DFT results

* Be2GeO4 in Pmn21: DFT (r2SCAN) D_calc 3.95 g/cc, cohesive energy (E_coh) 5.68 eV per atom [measured: Be2GeO4 (R-3): density = 3.868 g/cm³]
* RuIr2ZnGa2Ge2 in Pnna: DFT (r2SCAN) D_calc 11.55 g/cc, energy relative to competing phases 33 meV per atom, cohesive energy (E_coh) 4.80 eV per atom
* CdSnIrO6 in P312: DFT (r2SCAN) D_calc 7.55 g/cc, energy relative to competing phases 96 meV per atom, cohesive energy (E_coh) 4.33 eV per atom
* Ge4Te5 in P-3m1, no spin: r2SCAN+rVV10 D_calc 6.31 g/cc, cohesive energy (E_coh) 3.23 eV per atom, DOS at EF 0.578 per eV per atom
* Mg17Cd22Sb5N6 in P4/mmm: DFT (r2SCAN) D_calc 6.44 g/cc, energy relative to competing phases 44 meV per atom, cohesive energy (E_coh) 2.27 eV per atom, DOS at EF 0.14 per eV per atom
* Cs2Ni2O3 in C2/m: DFT (r2SCAN) D_calc 4.14 g/cc, energy relative to competing phases 196 meV per atom, cohesive energy (E_coh) 3.82 eV per atom
* ordered Ga1.5Al0.5O3 in R3: DFT (r2SCAN) D_calc 5.90 g/cc, energy relative to competing phases 19 meV per atom, cohesive energy (E_coh) 5.29 eV per atom
* LaFe6Pd2TlSb24 in Fd-3: DFT (PBEsol) D_calc 8.31 g/cc, energy relative to competing phases -16 meV per atom
* Os3O6Br4 in Pmmm: r2SCAN+rVV10 D_calc 6.88 g/cc, energy relative to competing phases 41 meV per atom, cohesive energy (E_coh) 4.51 eV per atom, DOS at EF 0.49 per eV per atom
* Cu8H in P-3m1: r2SCAN+rVV10 D_calc 9.10 g/cc, energy relative to competing phases 45 meV per atom, cohesive energy (E_coh) 3.88 eV per atom, DOS at EF 0.26 per eV per atom
* Fe3Rh2TeSe12 in P21/m, no spin: DFT (r2SCAN) D_calc 6.84 g/cc, cohesive energy (E_coh) 3.51 eV per atom
* Co2Pt in I4/mmm: DFT (r2SCAN) D_calc 13.66 g/cc, cohesive energy (E_coh) 5.09 eV per atom, DOS at EF 0.91 per eV per atom
* Y4CON2 in R-3m: DFT (PBEsol) D_calc 5.84 g/cc, energy relative to competing phases 52 meV per atom, DOS at EF 0.16 per eV per atom
* Sb3AsSe5S in P3m1: r2SCAN+rVV10 D_calc 5.54 g/cc, energy relative to competing phases 41 meV per atom, cohesive energy (E_coh) 3.02 eV per atom
* W4Re3CN2 in P-6m2: DFT (r2SCAN) D_calc 18.21 g/cc, energy relative to competing phases 36 meV per atom
* In2Al2SnTe4 in C2: r2SCAN+rVV10 D_calc 5.03 g/cc, energy relative to competing phases 17 meV per atom, cohesive energy (E_coh) 3.30 eV per atom
* InGeTe2 in P4/mmm: DFT (r2SCAN) D_calc 6.45 g/cc, energy relative to competing phases 138 meV per atom, cohesive energy (E_coh) 2.87 eV per atom, DOS at EF 0.45 per eV per atom
* CoBe2Si3 in I4cm: DFT (r2SCAN) D_calc 3.78 g/cc, energy relative to competing phases 198 meV per atom, cohesive energy (E_coh) 4.39 eV per atom, DOS at EF 0.26 per eV per atom
* TiTa4B10 in Cmmm: DFT (r2SCAN) D_calc 10.83 g/cc, energy relative to competing phases 36 meV per atom, cohesive energy (E_coh) 7.35 eV per atom, DOS at EF 0.27 per eV per atom
* GaAlSe2Br2 in Pm: DFT (r2SCAN) D_calc 3.96 g/cc, energy relative to competing phases 1 meV per atom, cohesive energy (E_coh) 3.36 eV per atom
* BaFe2S3 in Pmc21: DFT (r2SCAN) D_calc 4.25 g/cc, energy relative to competing phases -25 meV per atom, cohesive energy (E_coh) 4.61 eV per atom
* SeO2 in P42/mbc: r2SCAN+rVV10 D_calc 4.24 g/cc, energy relative to competing phases -198 meV per atom, cohesive energy (E_coh) 3.55 eV per atom [measured: density = 4.162 g/cm³ (selenolite)]
* Cu3Ge15O26 in Cm: DFT (r2SCAN) D_calc 6.20 g/cc, energy relative to competing phases 46 meV per atom, cohesive energy (E_coh) 4.83 eV per atom, DOS at EF 0.04 per eV per atom
* CuPN2 in R-3m: DFT (r2SCAN) D_calc 5.69 g/cc, energy relative to competing phases 163 meV per atom, cohesive energy (E_coh) 4.33 eV per atom
* SrBi2S4 in Pnma, no spin: DFT (r2SCAN) D_calc 5.37 g/cc, cohesive energy (E_coh) 3.54 eV per atom
* B2AsP in Pmn21: DFT (r2SCAN) D_calc 4.19 g/cc, energy relative to competing phases 25 meV per atom, cohesive energy (E_coh) 4.93 eV per atom
* CaCu3V4O12 in R-3: r2SCAN+U D_calc 5.37 g/cc, energy relative to competing phases 17 meV per atom, DOS at EF 0.06 per eV per atom
* Ti5Pt5GaGe2Si2 in I-4m2: DFT (r2SCAN) D_calc 9.51 g/cc, cohesive energy (E_coh) 5.74 eV per atom, DOS at EF 0.468 per eV per atom
* ZnIn2SiAs4 in I-42m: DFT (r2SCAN) D_calc 5.21 g/cc, energy relative to competing phases 28 meV per atom, cohesive energy (E_coh) 3.10 eV per atom
* zinc-blende GaP in F-43m: DFT (r2SCAN) D_calc 4.13 g/cc, energy relative to competing phases -465 meV per atom [measured: density = 4.14 g/cm³]
* Y3Ni2BeB6 in Cmmm: DFT (r2SCAN) D_calc 5.56 g/cc, energy relative to competing phases 51 meV per atom, cohesive energy (E_coh) 5.76 eV per atom, DOS at EF 0.29 per eV per atom
* HgZn2S3 in Fdd2: DFT (r2SCAN) D_calc 5.51 g/cc, energy relative to competing phases 21 meV per atom, cohesive energy (E_coh) 2.76 eV per atom